Task: estimate the vdW-DF3-opt2 result for potassium tantalum ruthenium telluride (KTa2RuTe3) (#6).
Answer: enthalpy of formation -0.5 eV atom⁻¹

Task: estimate the r2SCAN+U result for magnesium manganese oxide (MgMn2O4) (#141).
Answer: enthalpy of formation -2.3 eV atom⁻¹

Q: What does r²SCAN give for monoclinic BLaO3?
A: The enthalpy of formation is -3.3 eV atom⁻¹.

Task: estimate the r2SCANh result for BaTaO2N (Pmc21).
Answer: enthalpy of formation -2.7 eV atom⁻¹

Q: What does r²SCAN give for scandium niobium molybdenum boride (ScNb4MoB12) (#191)?
A: The enthalpy of formation is -0.7 eV atom⁻¹.

Q: What does r2SCAN+rVV10 give for Cl2Cs2F2Ge (#62)?
A: The enthalpy of formation is -2.3 eV atom⁻¹.

Q: What does r²SCAN give for Cr4CN3 (P-6m2)?
A: The enthalpy of formation is -0.4 eV atom⁻¹.

Q: What does r2SCANh give for Bi2CCa6 (#225)?
A: The enthalpy of formation is -0.7 eV atom⁻¹.

Task: estimate the r²SCAN result for intermetallic Cs2Au5In8 (#166).
Answer: enthalpy of formation -0.3 eV atom⁻¹

Task: estimate the r²SCAN result for Sc4Ir7As6 (Im-3m).
Answer: enthalpy of formation -0.8 eV atom⁻¹

Task: estimate the r²SCAN result for cubic Laves phase Os2Pr.
Answer: enthalpy of formation 0.0 eV atom⁻¹

Task: estimate the r²SCAN result for Cd2Si3Se7S (Cm).
Answer: enthalpy of formation -0.6 eV atom⁻¹

Task: estimate the r²SCAN result for HfTa2MoC4 (R-3m).
Answer: enthalpy of formation -0.6 eV atom⁻¹

Task: estimate the r²SCAN result for ordered Hf0.5Zr2.5N4 (#8).
Answer: enthalpy of formation -1.8 eV atom⁻¹

Task: estimate the r²SCAN result for Ac3ThBi4 (Pm-3m).
Answer: enthalpy of formation -1.1 eV atom⁻¹

Task: estimate the HSEsol result for AsInTe3 (#160).
Answer: enthalpy of formation -0.2 eV atom⁻¹

Q: What does HSE06+D3 give for OSSb2Se (#11)?
A: The enthalpy of formation is -0.6 eV atom⁻¹.

Q: What does r²SCAN give for aluminum vanadium oxide (AlVO4) (#12)?
A: The enthalpy of formation is -2.8 eV atom⁻¹.

Q: What does r²SCAN give for Mg2ZnN2 (P3m1)?
A: The enthalpy of formation is -0.6 eV atom⁻¹.

Q: What does r²SCAN give for yttrium tantalum niobium oxide (YTaNb2O6) (#63)?
A: The enthalpy of formation is -3.0 eV atom⁻¹.

Task: estimate the r²SCAN result for ordered Ga0.5Al0.5P (#156).
Answer: enthalpy of formation -0.6 eV atom⁻¹

Q: What does r²SCAN give for V5S8 (C2/m)?
A: The enthalpy of formation is -1.2 eV atom⁻¹.

Q: What does r²SCAN give for BeNSbTh (#129)?
A: The enthalpy of formation is -1.1 eV atom⁻¹.

Q: What does r²SCAN give for Zn2GaAl (P4/mmm)?
A: The enthalpy of formation is 0.1 eV atom⁻¹.

Task: estimate the HSE result for 3C-AlN.
Answer: enthalpy of formation -1.5 eV atom⁻¹
Measurements on AlN (P63mc) find a formation enthalpy of -76.1 kcal/mol (298 K, dissociation pressure).

Task: estimate the r²SCAN result for K4Mg2Si4TiZr (#111).
Answer: enthalpy of formation -0.2 eV atom⁻¹

Task: estimate the r²SCAN result for BaCaCd2Sn2P4 (R3m).
Answer: enthalpy of formation -0.6 eV atom⁻¹

Task: estimate the r2SCAN+rVV10 result for AlB2-type B2V (#191).
Answer: enthalpy of formation -0.8 eV atom⁻¹
In experiments on B2V (P6/mmm), the formation enthalpy is -203.76 kJ/mol (298 K).

Q: What does r2SCANh give for HSSm (#194)?
A: The enthalpy of formation is -1.8 eV atom⁻¹.

Task: estimate the r²SCAN result for CaF2-type Ga2Pt.
Answer: enthalpy of formation -0.6 eV atom⁻¹

Q: What does r²SCAN give for intermetallic HfTi2Nb4 (#166)?
A: The enthalpy of formation is 0.1 eV atom⁻¹.

Q: What does r²SCAN give for cesium copper cadmium sulfide (Cs4Cu2Cd5S8) (#5)?
A: The enthalpy of formation is -1.0 eV atom⁻¹.